Simulation summary

Compound, Symmetry, System, Functional, Remark, Result
gaseous BCl(NMe2), -, name: chloro(dimethylamido)boron, binary-encounter-Bethe (BEB) theory on G0W0 levels//ωB97X-D3(BJ), this method missed its lab check, maximum of the total ionization cross section σ_ion(E) for electron collisions 13.6 Å²
α-quartz GeO2, #152, "Ti substitutional on Ge, charge +1, spin 1/2, about C1 symmetry, nucleus: Ge with 4 O at 1.73 to 1.76 Å, 4.36 Å from the atom with the most spin", HSE06, "a lower, rearranged state exists; the isotropic part lacks core polarization", isotropic hyperfine coupling A_iso of the ⁷³Ge nucleus 0.83 MHz; ⁷³Ge axial hyperfine parameter b (defined by A∥ = a + 2b) -0.02 MHz
cubic Y2O3, #206, "Zr substitutional on Y next to an Al substitutional on Y, charge +2, C1 symmetry, atom: the defect's Al, with 4 O as neighbours", r2SCAN, -, single-atom spring constant k_max along the stiffest direction with all other atoms clamped 18.5 eV/Å²; second-largest eigenvalue of the single-atom Hessian (all other atoms frozen) 16.9 eV/Å²; on-site force constant along the softest direction (all other atoms fixed) 16.3 eV/Å²
intermediate in the gas-phase protonolysis reaction IrF6 + PH3 → Ir(PH2)F5 + HF, -, "S = 3/2, reacting bonds limited to Ir-F (old) and H-F (new)", ωB97X-D3(BJ), -, iridium–fluorine distance for the bond that the reaction cleaves 2.09 Å; Ir-F Mayer bond order (bond broken by the reaction) 0.36; hydrogen–phosphorus distance for the bond that the reaction cleaves 1.94 Å; H-P Mayer bond order (bond broken by the reaction) 0.30; Ir-P internuclear distance for the bond formed in going from reactants to products 4.03 Å; Ir-P MBO (bond formed on reaction) 0.00
Zn4SeS3, P-43m, "interstitial C, an ordered alloy", DD-RSH-CAM, a lower state may be missing; a charge may not be stable; this method missed its lab check, trap level E_t − E_v (-1/-2) 3.52 eV; trap depth E_c − E_t (-1/-2) 0.18 eV
amorphous indium gallium zinc oxide with an atomic ratio of In:Ga:Zn = 2:1:2, -, "In atom (bonded to 6 O; to 5 O without the defect; 3.02 Å from the defect) at interstitial H (charge +1; as a hydroxyl; nearest metals In at 2.6 Å, Zn at 2.7 Å, In at 2.7 Å, Ga at 2.7 Å and In at 3.0 Å)", LAK on r²SCAN geometries, "such values missed their lab check, which had only other elements; a learned potential made the glass", QCC C_Q for In-115 -337 MHz
amorphous gallium-zinc oxide (5:1 Ga:Zn), -, "Zn atom (bonded to 4 O; 2.93 Å from the defect) at an O vacancy holding two H (charge 0; as two H on metals; the missing O was bonded to 3 Ga; nearest metals Ga at 1.8 Å, Ga at 2.1 Å, Ga at 2.2 Å, Ga at 3.1 Å and Zn at 3.4 Å)", LAK on r²SCAN geometries, such values missed their lab check; a learned potential made the glass, ⁶⁷Zn quadrupolar coupling constant C_Q -17.6 MHz
Si_Hf defect near the orthorhombic Hf0.5Zr0.5O2(100)/amorphous SiO2 interface, -, "6.3 Å into orthorhombic Hf0.5Zr0.5O2 from interface 1, site bonded to 7 O", HSE06, one site in one model, "net spin moment of the cell at charge +1 1 Bohr magnetons; distance from the Si atom to its nearest bonded neighbor, O, in the +1 charge state 1.618 Å; partial charge of the silicon atom from intrinsic atomic orbitals, charge state +1 1.70 e; largest atomic Hirshfeld spin population, on O, charge state +1 0.63 Bohr magnetons"
IrSi, #62, "Sb in solid solution, Δμ_i ≤ 0 and vacancy E_f ≥ 0 as the only bounds on the rich limits, no limits from other compounds", optB86b-vdW on r²SCAN geometries, not checked against measurements, "Q_int (equilibrium, Ir-rich, from the most stable site) 5.38 eV; Q_int (equilibrium, Si-rich, from the most stable site) 4.08 eV"
amorphous indium gallium zinc oxide with an atomic ratio of In:Ga:Zn = 2:1:3, -, "Zn atom (bonded to 4 O; 3.22 Å from the defect) at interstitial H (charge +1; as a hydroxyl; nearest metals Zn at 2.4 Å, Zn at 2.5 Å, Zn at 2.6 Å, Ga at 2.9 Å and Zn at 3.2 Å)", r2SCAN, "not checked against measurements; a learned potential made the glass; includes a lasting rearrangement of the glass; without the cell's charged background, about 0.2 eV higher per unit of positive charge; with the core hole its sign may differ", "ΔE_B(Zn 1s, initial state) with respect to the pristine-film Zn average 0.27 eV; initial-state Zn 1s core-level binding energy shift relative to the same atom in the defect-free structure 0.01 eV"
N2 on the Ru(0001) surface at a trimethylenemethane precoverage of 2.9 nm⁻², -, "1.02 nm² cell, tmm: trimethylenemethane", r²SCAN+rVV10//rev-vdW-DF2, the same calculation in rev-vdW-DF2 missed its lab check on clean surfaces, energy of adsorption (negative = exothermic) -0.57 eV; ΔE_ads relative to the clean surface (positive = weaker adsorption) 0.27 eV
F diffusion along the Σ7 (321)[-111] symmetric tilt grain boundary in bcc Mo, -, -, r2SCAN, this method missed its lab check, substitutional fluorine energy relative to the most stable fluorine state there 0.88 eV; energy of the F interstitial relative to the lowest-energy F configuration there 0.00 eV